Calculated properties

r2SCAN gives a substitutional vanadium impurity at the Os site in OsAl (Pm-3m) (chemical potentials bounded by the elemental phases or spontaneous vacancy formation, competing compounds not considered) (remark: not checked against measurements) a dissolution energy of V from bulk V (Os-rich) of 0.33 eV and a dissolution energy of V from bulk V (Al-rich) of -0.56 eV. r2SCAN+rVV10 on r2SCAN geometries predicts that one excess Rh atom in hydrogenated a-Si with 10% H (defect charge -1, E_F at mid-gap, mean over cells (lowest-energy site in each)) (remark: not checked against measurements; a learned potential made the glass; the glass settled further in some cells) has a solution energy referenced to bulk Rh of -1.57 eV and an insertion energy relative to an isolated Rh atom of -7.36 eV. optB86b-vdW on r2SCAN geometries gives Ti(i) in iridium monosilicide (Pnma) (remark: not checked against measurements; it pushes an atom of Ir off its site) a solution energy of Ti relative to bulk Ti of 0.94 eV. r2SCAN predicts that Fe on N's site in V2N (P-31m) (the lowest of the inequivalent sites) (remark: not checked against measurements) has a heat of solution of iron (references: bulk Fe, N2) of 5.98 eV. PBEsol on r2SCAN geometries gives an Co atom inserted into amorphous AlN (defect charge +3, E_F at mid-gap, mean over cells (lowest-energy site in each)) (remark: not checked against measurements; a learned potential made the glass; an electronic state is unsure; charge or spin leaves the guest in some cells) a solution energy referenced to bulk Co of 4.00 eV and an insertion energy relative to an isolated Co atom of -1.82 eV. r2SCAN gives Rh(Al) in Ni2Al3 (P-3m1) (most favorable crystallographically distinct site, rich conditions limited only by the pure elements or spontaneous vacancies, no other intermetallics or compounds included) (remark: not checked against measurements) a dissolution energy of Rh from bulk Rh (Ni-rich) of 0.20 eV and a dissolution energy of Rh from bulk Rh (Al-rich) of 1.27 eV. PBEsol on r2SCAN geometries predicts that K on Zr's site in ZrB2 (P6/mmm) (remark: not checked against measurements; may not be converged with the cell's size) has a solution energy of K relative to bulk K and bulk Zr of 7.38 eV. PBEsol on rescaled r2SCAN geometries gives S(i) in niobium trialuminide (I4/mmm) (most stable position, S coordination: 3 Al + 2 Nb, S precursor: H2S, by-product: H2) (remark: not checked against measurements) a heat of solution without zero-point correction of 3.61 eV and a zero-point-corrected dissolution energy (zero-point term from r²SCAN) of 3.55 eV. RPBE on rescaled r2SCAN geometries gives Cl bound to the Nb vacancy in columbium carbide (Fm-3m) (Cl in V_Nb (5 Nb, 9 C nearby), displaced host C, solution energy with vacancy formation, Cl from HCl, H2 released, μ_Nb = elemental Nb) (remark: not checked against measurements; the defect's cell may have distorted, which slightly raises its energy) a heat of solution without zero-point correction of 7.21 eV and a zero-point-corrected dissolution energy (zero-point term from r²SCAN) of 7.22 eV. r2SCAN on r2SCAN+rVV10 geometries gives one H2O molecule in a-CaMgSi2O6 (min.-energy site, 1 cell, d(center–nearest atom) = 2.2 Å in pristine glass, min. contact d(H···O) = 1.43 Å) (remark: not checked against measurements; a learned potential made the glass; for the intact gas, which may also react with the glass) an E_sol (vs. free gas, < 0 if bound) of -0.83 eV. r2SCAN gives Au(Ru) in RuTi (Pm-3m) (remark: not checked against measurements) a solution energy of Au relative to bulk Au and bulk Ru of 1.76 eV. PBEsol on r2SCAN geometries predicts that an Si atom inserted into amorphous Ta40W35Si25 (optimized from starting points in the largest free-volume pockets, avg. over sites) (remark: not checked against measurements; a learned potential made the glass; the glass settled further at some sites) has a solution energy referenced to bulk Si of -0.13 eV. r2SCAN predicts that Zr(Si) in pentatitanium trisilicide (P63/mcm) (chemical potentials bounded by the elemental phases or spontaneous vacancy formation, competing compounds not considered) (remark: not checked against measurements) has a dissolution energy of Zr from bulk Zr (Ti-rich) of 2.09 eV and a dissolution energy of Zr from bulk Zr (Si-rich) of 4.26 eV. r2SCAN gives K(Si) in titanium monosilicide (Pnma) (remark: not checked against measurements) a solution energy of K relative to bulk K and bulk Si of 6.85 eV. PBEsol on r2SCAN geometries gives Cr(Nb) in niobium(III) nitride (P-6m2) (remark: not checked against measurements) a solution energy of Cr relative to bulk Cr and bulk Nb of 1.87 eV. optB86b-vdW on r2SCAN geometries predicts that Ag replacing N in TiTaN2 (I41/amd) (an ordered alloy) (remark: not checked against measurements) has a heat of solution of silver (references: bulk Ag, N2) of 8.15 eV. RPBE on r2SCAN geometries gives Re(i) in Ti2CN (I41/amd) (chemically ordered alloy) (remark: not checked against measurements) a solution energy of Re relative to bulk Re of 9.50 eV. r2SCAN+rVV10 on r2SCAN geometries predicts that an Ir atom inserted into amorphous Zn2SiO4 (defect charge +2, E_F at mid-gap, mean over cells (lowest-energy site in each)) (remark: not checked against measurements; a learned potential made the glass) has a solution energy referenced to bulk Ir of 2.11 eV and an insertion energy relative to an isolated Ir atom of -5.47 eV. PBEsol on r2SCAN geometries predicts that Ta(W) in tungsten mononitride (Pm-3m) (remark: not checked against measurements) has a solution energy of Ta relative to bulk Ta and bulk W of -0.95 eV. RPBE on r2SCAN geometries gives La(Hf) in hafnium diboride (P6/mmm) (chemical potentials bounded by the elemental phases or spontaneous vacancy formation, competing compounds not considered) (remark: not checked against measurements; may not be converged with the cell's size) a dissolution energy of La from bulk La (Hf-rich) of 4.28 eV and a dissolution energy of La from bulk La (B-rich) of 1.34 eV. RPBE on r2SCAN geometries gives Na(Ru) in ruthenium monosilicide (Pm-3m) (remark: not checked against measurements) a solution energy of Na relative to bulk Na and bulk Ru of 4.07 eV. RPBE on rescaled r2SCAN geometries gives S trapped at a vacancy of Ni in Ni2Si (Pnma) (the lowest of the inequivalent Ni sites, S next to 8 Ni, one Si atom moved from its own site to a site of Ni, including the vacancy's formation, S taken from S2 gas, removed Ni referred to the pure element) (remark: not checked against measurements) a heat of solution without zero-point correction of 2.82 eV and a zero-point-corrected dissolution energy (zero-point term from r²SCAN) of 2.85 eV. r2SCAN predicts that I bound to the Ir vacancy in iridium(IV) oxide (P42/mnm) (I coordinated by 6 O, vacancy formation energy included, I referenced to I2 gas and removed Ir to elemental Ir) (remark: not checked against measurements) has a heat of solution without zero-point correction of 3.98 eV and a dissolution energy including zero-point vibrational energy of 4.01 eV. PBEsol on r2SCAN geometries gives Al on Nb's site in NbSi2 (P6222) (remark: not checked against measurements) a solution energy of Al relative to bulk Al and bulk Nb of 3.10 eV.